Simulation summary

Q: What does HSE06 give for C on O's site near the interface of amorphous HfO2 on amorphous In2O3 (2.3 Å into the amorphous In2O3 from interface 1) (remark: one site in one model; one charge is only metastable; the glass itself may hold the carrier; includes a wider rearrangement of the stack; a lower state of another sort isn't counted; an unsure charge correction; this method missed its lab check)?
A: The transition level above valence band of amorphous In2O3 (+6/+4) is 2.71 eV.